r²SCAN+rVV10 gives a C atom (bonded to 3 H and C; one of 12 alike) of gaseous tris(N,N'-diisopropylformamidinato)indium (In(iPr-fmd)3) (isolated molecule) a bond length C-H of 1.09 Å and a bond length C-C of 1.52 Å.
rev-vdW-DF2 gives N2(a) → 2 N(a) over Mo(110) predosed with Si to 16.9 atoms/nm² (lateral cell area: 1.12 nm²) (remark: this method missed its lab check on clean surfaces' barriers; the barrier may be too high, as the path starts above the reactants' lowest state; a lower path, on which other bonds change too, may exist; it binds differently on the clean surface) an energy of the transition state less that on the clean surface, both relative to the gas of 2.30 eV.
transition-state theory on optB88-vdW//r²SCAN+rVV10 gives tetrakis(ethylmethylamido)hafnium adsorbed on a full inhibitor layer of butanethiol (bound by BuSH → C4H9S* + ½ H2; 6.1 per nm²) on clean copper (111) surface (1.48 nm² supercell, gas pressure 10 Pa) (remark: not checked against measurements; with estimated vibrations) a log10 of the equilibrium fractional coverage by the intact molecule, ignoring reactions (250 °C) of -9.4.
DFT-r2SCAN predicts that an In atom (bonded to 6 O at 2.04 to 2.36 Å) in amorphous phase of InGaZnO4 (270 K/ps quench) (non-defective cell, melt-quench realization 5) (remark: such values missed their lab check, which had only other elements; a learned potential made the glass) has a quadrupole coupling C_Q of ¹¹⁵In of -147 MHz and a field-gradient asymmetry η of 0.75.
transition-state theory on HSE06-D3(BJ)//r²SCAN+rVV10 gives BCl3 adsorbed on methylated amorphous SiO2 (a model of SiOCH), with 2.8 Si-CH3 and 1.4 OH per nm² (1.45 nm² cell, gas at 10 Pa) (remark: not checked against measurements; one patch of a glass that a learned potential made; the slab may have a lower form) a log10 of the equilibrium fractional coverage by the intact molecule, ignoring reactions (250 °C) of -8.7.
r²SCAN+rVV10 predicts that a free-standing cubic (P-43m) ZrO2(111) slab with 5 cation layers (at +3% biaxial strain, bare, held to its symmetry) (remark: not checked against measurements; keeps its phase only while its symmetry is held) has a surface stress along the cell's 7.43 Å edge (positive if tensile) of 4.80 N/m, a surface stress perpendicular to the cell's 7.43 Å edge (positive if tensile) of 4.80 N/m and a magnitude of the shear surface stress along the cell's 7.43 Å edge of 0.00 N/m.
PBE0-D3(BJ)//ωB97X-D3(BJ) predicts that the gas-phase dissociative ionization e⁻ + AlMe(NH2) → Al(NH2)⁺ + CH3 + 2 e⁻ (remark: not checked against measurements) has a thermochemical threshold energy at 0 K of 10.10 eV.
a collision-limit estimate on ωB97M-V//PBE0-D3(BJ) predicts that the gas-phase reaction SiH3(NMe2) → SiH3 + NMe2 (remark: not checked against measurements) has a log10 of an upper bound on the high-pressure rate constant in s⁻¹ (200 °C) of -22.9, a log10 of an upper bound on the high-pressure rate constant in s⁻¹ (300 °C) of -15.7 and a log10 of an upper bound on the high-pressure rate constant in s⁻¹ (400 °C) of -10.6.
HSE06 on r²SCAN geometries gives an In atom (bonded to 5 O; 3.46 Å from the defect) at an O vacancy (charge 0; the missing O was bonded to 3 In and 1 Zn; nearest metals Zn at 1.9 Å, In at 2.1 Å, In at 2.2 Å, In at 2.7 Å and Zn at 3.3 Å) in amorphous In-Zn oxide (In:Zn = 1:1) (remark: such values missed their lab check, which had only other elements; a learned potential made the glass; the structure isn't a minimum in HSE06; it may ionize in a larger cell) a quadrupole coupling C_Q of ¹¹⁵In of 210 MHz.
ωB97M-V//ωB97X-D3(BJ) gives the dissociation of gaseous SbS into Sb and S atoms (remark: not checked against measurements) a bond dissociation energy at 0 K of 3.60 eV.
rev-vdW-DF2 gives SiCH3 on Si-terminated tetragonal MoSi2(112) with 14.5 preadsorbed O atoms per nm² (lateral cell area: 1.24 nm²) (remark: the surface itself rearranges; the layer rearranges into a higher form than its reference, and a lower one may exist; the layer has a lower arrangement that the search missed; may include a further rebuilding of the surface) a net Bader charge on the adsorbate of 0.09 e, a work function change on adsorption of -0.73 eV and a highest harmonic wavenumber of the adsorbate of 3073 cm-1.
harmonic transition-state theory on RPBE//rev-vdW-DF2 predicts that the dissociation of adsorbed Al(N(CH3)2)(acac) into adsorbed Al(N(CH3)2) and adsorbed acac on the Al/Rh-terminated RhAl(110) surface (acac: acetylacetonate) (remark: DFT didn't follow the whole path) has a log10 of the forward rate constant in s⁻¹ (200 °C) of -1.7, a log10 of the forward rate constant in s⁻¹ (300 °C) of 0.9, a log10 of the forward rate constant in s⁻¹ (400 °C) of 2.8 and a log10 of the backward rate constant in s⁻¹ (300 °C, per site at unit coverages) of 13.1.
DD-r²SCAN gives a Zn_i center in diamond-cubic germanium (most favourable atomic arrangement for each defect charge) an isotropic principal value of the elastic dipole (positive if it expands the crystal) (charge +2, Fermi level at the valence band top) of 7.8 eV.
r²SCAN ΔSCF gives F on O's site next to Zn on In's site in bixbyite In2O3 (Ia-3) (charge 0, on the In site with 6 O at 2.13 to 2.23 Å, atom: F with 3 In at 2.18 to 2.34 Å, 1 Zn at 2.61 Å and 3 O at 2.73 to 2.80 Å, part of the defect) (remark: such values missed their lab check, which had only other elements) a core-level F 1s binding-energy shift (relative to F on O's site at charge +1) of -0.69 eV, an initial-state part of the F 1s shift (relative to F on O's site at charge +1) of -0.74 eV and a final-state (screening) part of the F 1s shift (relative to F on O's site at charge +1) of 0.05 eV.
ωB97M-V without VV10//ωB97X-D3(BJ) predicts that gaseous Al(allyl)Me2 (name: (allyl)dimethylaluminium) has a dipole moment of 0.67 D.
HSE06-D3(BJ)//r²SCAN+rVV10 gives the etch step (*Ge)2(*GeF)SiF + H(g) → (*Ge)(*GeF)SiHF + *Ge• (H• breaking the Si-Ge back bond, from the Si side) on fluorine-passivated Si0.5Ge0.5(100)-2×1 surface with a single F bonded to every dimer atom (at a site with one Si that starts bonded to F at 1.59, Ge at 2.38, Ge at 2.38 and Ge at 2.46 Å, whose 2.38 Å bond breaks, 1.22 nm² cell) (remark: its k-points omit Γ, so the gap may be too wide; one random arrangement of the alloy) a computed gap of the thin slab with its surface states (before the step) of 1.83 eV, a highest occupied level of the slab (before the step, relative to vacuum) of -7.37 eV, a lowest unoccupied level of the slab (before the step, relative to vacuum) of -5.54 eV and a computed gap of the thin slab with its surface states (with the products adsorbed) of 0.84 eV.
r²SCAN on HSE06 geometries predicts that a Mn_Si center in 4H-carborundum (4H polytype, charge 0, spin 3/2, on the hexagonal site of Si, about C3v symmetry, nucleus: Si with 4 C at 1.85 to 1.89 Å, 3.09 Å from the atom with the most spin, mean of 3 alike) (remark: may be spin-contaminated; the isotropic part lacks core polarization) has an isotropic ²⁹Si hyperfine coupling a of -2.65 MHz and an axial ²⁹Si hyperfine coupling b (A∥ = a + 2b) of -0.49 MHz.
ωB97M-V//PBE0-D3(BJ) predicts that the gas-phase reaction ZrCl3(OMe) → ZrHCl3 + HCHO (remark: not checked against measurements) has a reaction enthalpy at 298 K of 289.1 kJ/mol, a Gibbs energy of reaction at 298 K and 1 bar of 244 kJ/mol, a Gibbs energy of reaction at 500 K and 1 bar of 210 kJ/mol and a Gibbs energy of reaction at 700 K and 1 bar of 177 kJ/mol.
r²SCAN+rVV10 predicts that Ge-doped polar orthorhombic (Pca2_1) Hf0.5Zr0.5O2 with Ge on 3.12% of the cation sites and uncompensated vacancies on 3.12% of the O sites (zero stress, single Zr16Hf15GeO62 SQS, single domain, axis 1 ∥ long axis, axis 3 ∥ P (fluorite reference)) (remark: not checked against measurements) has a piezoelectric constant d33 of -2.6 pm/V, a piezoelectric constant d31 of -2.3 pm/V, a piezoelectric constant d32 of -3.2 pm/V, a piezoelectric constant d15 of -2.6 pm/V, a piezoelectric constant d24 of 7.7 pm/V and a piezoelectric constant d33,f of a clamped film (along c) of -4.35 pm/V.
r²SCAN on r²SCAN+rVV10 geometries gives a C atom (in C5H16NSi, which has no bond to the surface; bonded to 3 H and Si; C-Si 1.86 Å) of reacted SiMe3(NMe2) (turned into C5H16NSi (with H from the slab, with no bond to the surface)) on OH-terminated anatase TiO2(001) (4.7 terminal OH nm⁻²) (coverage = 0.78/nm2) (remark: the real surface's full reconstruction is left out; other products may be lower) a Bader charge of C (ground state) of -0.73 e, a Bader charge of C (with the core hole, counting its charge) of -1.40 e and an adsorbate's gain of Bader electrons with the core hole (which overstates the charge transfer) of 0.06.
ωB97M-V/SMD//B3LYP-D4 gives the reaction in which water, assisted by HF, cleaves the B–F bond of [B(OH)3-F]⁻ in aqueous solution (3 extra explicit H2O, [etchant] = 1 M, dissociative mechanism) (remark: this method missed its lab check) a gas-phase electronic part of the Gibbs energy barrier at 25 °C of -127.2 kJ/mol, a continuum solvation part of the Gibbs energy barrier at 25 °C of 102.5 kJ/mol, a zero-point part of the Gibbs energy barrier at 25 °C of 6.9 kJ/mol, a thermal enthalpy part of the Gibbs energy barrier at 25 °C of -1.7 kJ/mol and an entropic (-TΔS) part of the Gibbs energy barrier at 25 °C of 54.3 kJ/mol.
DFT-r2SCAN gives Cd on Si's site in Si2ON2 (Cmc21) (remark: this charge state isn't settled) a Bader charge of the Cd atom (defect charge +4) of 1.31 e, a Bader charge of the Cd atom (defect charge +2) of 1.24 e, a Bader charge of the Cd atom (defect charge -2) of 1.16 e and a Bader charge of the Cd atom (defect charge -4) of 0.72 e.
RPBE//rev-vdW-DF2 predicts that the CCHCHCCCO adsorbate on Rh(211) (remark: the same calculation in rev-vdW-DF2 missed its lab check) has a formation energy (against CH4(g), H2O(g) and H2(g)) of 9.28 eV.
ωB97M-V//r²SCAN+rVV10 predicts that oxygen adatom on amorphous Ta2O5 with a surface OH density of 4.7 per nm² (adsorbate loading of 0.79 per nm²) (remark: not checked against measurements; one small patch, and a learned potential made the glass; the surface is metastable, as it has a lower form; a bond of the surface opens) has an adsorption energy (negative if bound) of -2.01 eV and an adsorption energy (against half a free O2 molecule) of 0.66 eV.